First-principles data

Formula	Space group	System	Functional	Remark	Result
Pt(MeCp)Me3 adsorbed on Si(111), with one H on each top Si atom	-	intact molecule, surface coverage 0.87 nm^-2	r2SCAN+rVV10	-	net Bader charge of the adsorbate -0.01 e; vacuum level shift upon adsorption -0.14 eV
bond-breaking step that turns adsorbed CH₃C(O)CHCCH₂ into adsorbed CH₃CCHCCH₂ plus oxygen adatom on Al/Sc-terminated Al₃Sc(111)	-	-	optB88-vdW//rev-vdW-DF2	not checked against measurements	reaction energy for separately adsorbed reactants and products -1.53 eV
organosilicate glass (SiCOH) with CH2 as a quarter of its bridges (modelled as Si32C16O48H32)	-	reaction Si-O + HF → Si-F + H-O of one molecule with one Si-O bond, at one 1.62 Å bond picked as typical, with the attacked Si bonded to 4 O, and the leaving O to 2 Si at an angle of 144° to the bond	r2SCAN+rVV10	the glass is a bond-switching model	change in zero-point energy on forming the prereaction complex from the gas-phase molecule and the empty glass 0.07 eV; zero-point vibrational energy (ZPVE) correction to the saddle-point energy relative to the free molecule and the gas-free glass 0.03 eV; ΔZPE of reaction (vs. free molecule + bare glass) 0.12 eV
OH-terminated amorphous Al₂O₃ (7.2 OH nm⁻²)	-	tetrakis(dimethylamido)hafnium adsorbed on a full inhibitor layer of acetic acid (bound by AcOH + OH* → C2H3O2* + H2O; 5.4 per nm²), less one molecule per cell,, simulation cell cross-section 1.11 nm²	HSE06-D3(BJ)//r2SCAN+rVV10	not checked against measurements; one patch of a glass that a learned potential made; the reference layer relaxed to a lower form; the slab has a lower form	energy change on adsorption of the intact molecule (negative if bound) -1.01 eV
the gas-phase dissociation MeCH=NH⁺ → CH3CNH⁺ + H	-	parent molecule: ethanimine	ωB97M-V//ωB97X-D3(BJ)	not checked against measurements	0 K dissociation energy 0.82 eV
rock-salt AlN co-doped with 4.17 at.% Zn and 4.17 at.% Zr (cation basis)	-	fully relaxed Al₄₄Zn₂Zr₂N₄₈ supercell, one special quasi-random structure	LDA	the same calculation in r2SCAN+rVV10 missed its lab check	total energy relative to the wurtzite structure 211.1 meV per formula unit
clean NiAl(110)	-	surface Ni atom (bonded to 6 Al and 4 Ni, and to 2 C of the adsorbate; 0.1 Å above the adsorbate-free surface's top heavy atom) beside intact adsorbed C2H4, coverage = 1.08/nm2	RPBE ΔSCF on r2SCAN+rVV10 geometries	its lab check passed, but had no case like this	Fermi-referenced Ni 2p3/2 XPS binding energy calibrated to a single measured peak 853.12 eV; Ni 2p3/2 core-level shift with respect to the substrate line 0.25 eV
HfSiO4	I41/amd	vacancy of Hf next to a vacancy of O, in its lowest form at each charge	r²SCAN	the supercell may bias an open shell's anisotropy; not checked against measurements	lowest principal elastic dipole moment at charge -3 and EF = Ev (positive sign: defect expands the lattice) 7.7 eV; elastic dipole P_mid (intermediate eigenvalue, positive for outward expansion of the crystal), charge -3, EF = VBM 11.3 eV; largest principal value of the elastic dipole tensor in charge state -3 with the Fermi level at the VBM (positive for lattice expansion) 19.8 eV
an isolated pair of neutral Ar and Te atoms	-	lowest electronic state found, relative to the separate atoms	scalar-relativistic r2SCAN	not checked against measurements	pair interaction energy at an interatomic distance of 3.25 Å 0.076 eV; pair interaction energy at an interatomic distance of 3.5 Å 0.017 eV
gaseous MoCpI(CO)2	-	-	ωB97M-V//ωB97X-D3(BJ)	-	ground-state multiplicity 1
dissociation of adsorbed CH₃CHNC(CH₃)NC(CH₂)CH₃ into adsorbed CH₃C(CH₂)NC(CH₃)NCCH₃ and an adsorbed H atom on Ni-terminated δ-Ni₂Si(100) (axes b < a < c)	-	-	optB88-vdW//rev-vdW-DF2	not checked against measurements	reaction energy for separately adsorbed reactants and products 0.66 eV
Zr-Al compound ZrAl	Cmcm	exactly stoichiometric	r2SCAN + transition-state theory with r2SCAN vibrations	this method missed its lab check on diffusion in compounds; a lower path may exist	diffusion activation energy Q of Zr along [100] for net transport, not tracer diffusion, at 300 °C 4.66 eV; base-10 logarithm of the net-transport diffusion coefficient of zirconium along [100], as distinct from its tracer value, in cm²/s at 100 °C -63.7; base-10 logarithm of the net-transport diffusion coefficient of zirconium along [100], as distinct from its tracer value, in cm²/s at 300 °C -41.8; base-10 logarithm of the net-transport diffusion coefficient of zirconium along [100], as distinct from its tracer value, in cm²/s at 400 °C -35.7; D0 of Zr along the a axis for net transport (not tracer diffusion) 0.2 cm²/s; a-axis diffusion activation volume of Zr for net transport, not tracer diffusion 0.97 atomic volumes
Zr(NMe2)4 adsorbed on α-cristobalite SiO2(101) with 4.9 single silanols per nm²	-	coverage 0.61 per nm², reacted: ZrC8H26N4 (with H2 from the surface, on O)	r2SCAN+rVV10	this method missed its lab check; other products may be lower	E_ads for reactive adsorption from the gas phase (negative if exothermic) -2.85 eV
TiN (titanium nitride)	Fm-3m	point defect Pd_Ti, Δμi ≤ 0 and vacancy E_f ≥ 0 as the only bounds on the rich limits, no limits from other compounds	optB86b-vdW on r2SCAN geometries	not checked against measurements	E_sol(Pd), Ti-rich, μ_Pd = E_bulk(Pd) 5.29 eV; E_sol(Pd), N-rich, μ_Pd = E_bulk(Pd) 2.78 eV
clean (0001) facet of Ru	-	inhibitor layer of trimethoxy(propyl)silane (bound by Si(nPr)(OMe)3 → SiC6H15O3* + ½ H2), simulation cell cross-section 1.57 nm²	RPBE//r2SCAN+rVV10	r2SCAN+rVV10 missed its lab check on layers' densities and losses	incremental reaction energy per molecule from 0 to 0.6 molecules per nm² 1.04 eV; incremental reaction energy per molecule from 0.6 to 1.3 molecules per nm² 1.31 eV; incremental reaction energy per molecule from 1.3 to 1.9 molecules per nm² 2.02 eV; incremental reaction energy per molecule from 1.9 to 2.5 molecules per nm² 4.22 eV
clean (110) facet of W	-	reaction Hf(NMe2)4 → Hf(NMe2)3* + NMe2* (Hf(NMe2)4 = tetrakis(dimethylamido)hafnium) at a full inhibitor layer of 1,3-dimethylimidazol-2-ylidene (bound by IMe → C5H7N2* + ½ H2; 3.4 per nm²), less one molecule per cell,, simulation cell cross-section 1.48 nm²	r2SCAN+rVV10	-	transition-state Hf–N distance (reacting atoms) 2.75 Å; transition-state N–W distance (reacting atoms) 2.71 Å
hydrogenated amorphous silicon carbide (SiC:H) with 42% H (modelled as Si40C44H60)	-	reaction Si-Si + H2 → Si-H + H-Si of one molecule with one Si-Si bond, at one 2.4 Å bond picked as typical, with the attacked Si bonded to 3 C and 1 Si, and the leaving Si to 1 H, 1 C and 2 Si at angles of 106°, 107° and 115° to the bond	r2SCAN+rVV10	this method missed its lab check on reaction energies; the glass is a bond-switching model	Gibbs energy of reaction ΔrG (25 °C, all partial pressures 1 bar) 1.39 eV; Gibbs energy of reaction ΔrG (400 °C, all partial pressures 1 bar) 1.90 eV; Gibbs energy of reaction ΔrG (900 °C, all partial pressures 1 bar) 2.59 eV
reaction Co(iPr-amd)2* → Co(CH3CH(CH2)NC(CH3)NCH(CH3)CH3)(iPr-amd)* + H* on Al/Co-terminated CoAl(110)	-	iPr-amd: N,N'-diisopropylacetamidinate	rev-vdW-DF2	this method puts whole depositions too far uphill; the program warned about an electronic state	reaction energy for separately adsorbed reactants and products -1.08 eV
adsorbed CH₂C on Ir(111) with preadsorbed O at 7.8 atoms/nm²	-	cell cross-section 1.03 nm^2	optB88-vdW//rev-vdW-DF2	the same calculation in rev-vdW-DF2 missed its lab check on clean surfaces	formation energy (reference species: CH₄(g), H₂(g)) 2.51 eV; change in adsorption energy relative to the clean surface (positive = weaker binding) 1.08 eV
bare a-InGaZnO₄	-	Ru atom (bonded to 10 C, and to Zn of the surface) of intact adsorbed Ru(EtCp)2, coverage = 0.86/nm2	r2SCAN ΔSCF on r2SCAN+rVV10 geometries	its lab check passed, but had no case like this; one small patch, and a learned potential made the glass; its calibration, in a metal, may not carry over; a bond of the surface opens; less sure for a transition metal in a compound	Ru 3d5/2 XPS binding energy referred to the vacuum level of the surface before adsorption and calibrated to a single measured peak 287.19 eV
BSG dielectric containing four boron atoms per 15 silicon atoms (represented by Si₃₀B₈O₇₂)	-	reaction B-O + NH3 → B-NH2 + H-O of one molecule with one B-O bond, at a representative 1.36 Å B–O bond, attacked B coordinated by 3 O, leaving O by 1 B and 1 Si, B–O–Si angle 143°	r2SCAN on r2SCAN+rVV10 geometries	barely checked against measurements; the glass is a bond-switching model; probably about 0.2 eV too low, to judge by coupled cluster on molecules	reaction barrier measured from the free molecule and the empty glass 0.97 eV; ΔE‡ relative to the molecule's lowest minimum beside the bond 1.56 eV
O interstitial at the asymmetric Σ27 (1 -4 1)/(-11 -4 5) grain boundary in bcc Mo (θ = 35.4°)	-	MLFF-screened site, rank 1 out of 87 counting from the most stable, areal solute concentration 0.79 atoms/nm²	r2SCAN + Landauer transport	this method missed its lab check on pure metals' clean boundaries; the solute changed the boundary's structure	increase in resistance-area product over the clean boundary 0.027 fΩ m²; RA product 0.972 fΩ m²; 1 − T̄ for electrons incident from the (1 -4 1) grain (T̄ = mean transmission probability) 54.6 %; 1 − T̄ for electrons incident from the (-11 -4 5) grain (T̄ = mean transmission probability) 53.9 %; specific Landauer conductance (per unit area) 0.5581 ×10¹⁵ S/m²
o-HfO₂	Pca2₁	Cᵢ diffusion, path: the lowest for long-range travel along one line, charge +4	PBEsol	not checked against measurements	Em 0.72 eV
Hf₀.₅Zr₀.₅O₂ in the monoclinic P21/c structure with 3.12% O-site vacancies, uncompensated	-	coherent with the (111) plane of the polar phase at 0% biaxial strain, in its own most stable orientation, one SQS supercell (Hf₁₆Zr₁₆O₆₂)	r2SCAN+rVV10	the monoclinic phase is strongly distorted	density ρ 7.834 g/cm³; effective frequency of the polar phonons 274 cm-1